1. MgZrGa2 (P4/mmm), neutral Mg-on-Ga antisite, 32-atom cell: r²SCAN density of states within about 0.4 eV of the Fermi level 0.292 states/eV per atom
2. TiNb2Ru4Al (R-3m), neutral Ru antisite on the Al site (RuAl), 32-site supercell: r²SCAN density of states within about 0.4 eV of the Fermi level 0.426 states/eV per atom
3. Au12Ge (Im-3), substitutional Pd on the Au site (PdAu), site fraction 1/24: WC (remark: doubtful) density of states within about 0.4 eV of the Fermi level 0.358 states/eV per atom
4. Zr6TiBi2 (P-62m), substitutional Hf on the Zr site (HfZr) (14-fold site), 8.33% Hf substitution: r2SCAN+SOC density of states within about 0.4 eV of the Fermi level 0.736 states/eV per atom
5. Ni2Cu13 (P-1), neutral C at an interstitial site (C_i), 30-site supercell: HSE density of states within about 0.4 eV of the Fermi level 0.261 states/eV per atom
6. ZrW6B7 (C2/c), distant dopant pair: r²SCAN density of states within about 0.4 eV of the Fermi level 0.343 states/eV per atom
7. ScPt6In (P4/mmm), substitutional Ge on the In site (GeIn), site fraction 1/4: MS-PBEl density of states within about 0.4 eV of the Fermi level 0.558 states/eV per atom
8. LaScAgGa (F-43m), neutral Sc antisite on the La site (ScLa), 32-site supercell: HSE density of states within about 0.4 eV of the Fermi level 0.575 states/eV per atom
9. Sc6ZnSe5 (C2/m), neutral Sc-site vacancy (VSc) (site 2 of 2), 36-site supercell: vdW-DF2 density of states within about 0.4 eV of the Fermi level 0.484 states/eV per atom
10. Sc3Te4 (P-1), substitutional I on the Te site (ITe) (4-fold site), site fraction 1/20: GAM density of states within about 0.4 eV of the Fermi level 0.514 states/eV per atom
11. Ti4TaRu3Cu2 (Cm), neutral Ru antisite on the Ti site (RuTi) (site 3 of 4), 30-site supercell: HSE density of states within about 0.4 eV of the Fermi level 0.422 states/eV per atom
12. Ti2WPd3Ge3 (Amm2): r2SCAN+SOC density of states within about 0.4 eV of the Fermi level 0.698 states/eV per atom
13. Zr2TaMoC4 (P1), substitutional Sc on the Ta site (ScTa), site fraction 1/4: GGA-PBEsol density of states within about 0.4 eV of the Fermi level 0.352 states/eV per atom
14. GdNiP (P63/mmc), Al substituting for Ni, 1 in 12: GGA-PBEsol density of states within about 0.4 eV of the Fermi level 0.506 states/eV per atom, spin polarisation near the Fermi level 3.32 %, net spin moment of the cell 86.14 μB, largest spin moment on one atom 7.029 μB
15. Ta3B4 (Immm), substitutional Sc on the Ta site (ScTa) (7-fold site), site fraction 1/15: GGA-PBEsol density of states within about 0.4 eV of the Fermi level 0.243 states/eV per atom
16. Ta3Rh (Pm-3n), neutral Rh-site vacancy (VRh), 32-site supercell: GGA-PBEsol density of states within about 0.4 eV of the Fermi level 0.763 states/eV per atom
17. TiAu2 (I4/mmm), Ag substituting for Au, 1 in 18: GGA-PBEsol density of states within about 0.4 eV of the Fermi level 0.689 states/eV per atom, spin polarisation near the Fermi level 19.68 %, net spin moment of the cell 2.678 μB, largest spin moment on one atom 0.257 μB
18. Ca4RhPd3 (P4/mmm), neutral Rh-on-Pd antisite (site 1 of 3), 32-atom cell: GGA-PBEsol density of states within about 0.4 eV of the Fermi level 0.400 states/eV per atom
19. In3AsSb2 (P1): LDA density of states within about 0.4 eV of the Fermi level 0.381 states/eV per atom
20. Mg2LaSi2 (P4/mmm), substitutional Pb on the Si site (PbSi), site fraction 1/16: HSE density of states within about 0.4 eV of the Fermi level 0.276 states/eV per atom
21. CuAl5 (P4/mmm): HSE density of states within about 0.4 eV of the Fermi level 0.296 states/eV per atom
22. Mg5PdZn2 (Fmmm), substitutional Ag on the Pd site (AgPd), site fraction 1/4: HSE (remark: doubtful) density of states within about 0.4 eV of the Fermi level 0.270 states/eV per atom
23. ScUCo3Ge (P63mc): GGA-PBEsol density of states within about 0.4 eV of the Fermi level 1.165 states/eV per atom, energy of mixing from U2Co3Ge and Sc2Co3Ge in the P63/mmc structure 63.89 meV/atom
24. Y3Ga2Ge2 (C2/m): r²SCAN density of states within about 0.4 eV of the Fermi level 0.506 states/eV per atom, shear modulus (Hill average) 50.07 GPa, Young's modulus (Hill average) 124.4 GPa, Poisson's ratio (Hill average) 0.242, longitudinal speed of sound in a polycrystal 4.989 km/s, transverse speed of sound in a polycrystal 2.910 km/s
25. Y6SbTe3S2 (C2/m), neutral interstitial Y (Y_i), 36-site supercell: HSE density of states within about 0.4 eV of the Fermi level 0.372 states/eV per atom
26. YZrZn6 (P-6m2): LDA density of states within about 0.4 eV of the Fermi level 0.452 states/eV per atom
27. Au8Sn (I4/mmm), substitutional Al on the Sn site (AlSn), site fraction 1/8: GGA-PBEsol density of states within about 0.4 eV of the Fermi level 0.335 states/eV per atom
28. Ta4W2Mo3 (P-3m1): r2SCAN+SOC density of states within about 0.4 eV of the Fermi level 0.613 states/eV per atom
29. Y5AgZn2 (Fmmm): HSE density of states within about 0.4 eV of the Fermi level 0.829 states/eV per atom
30. Ga6N5As (Cm), neutral Ga-site vacancy (VGa) (site 5 of 6), 24-site supercell: GGA-PBEsol (remark: doubtful: a label or description may not fit the structure that was computed) density of states within about 0.4 eV of the Fermi level 0.146 states/eV per atom
31. Ti6CN2O3 (P-1), neutral N vacancy, 36-atom cell: HSE density of states within about 0.4 eV of the Fermi level 0.357 states/eV per atom
32. Sr4Bi2Sb (I-42d), neutral Bi-site vacancy (VBi), 28-site supercell: TM density of states within about 0.4 eV of the Fermi level 0.475 states/eV per atom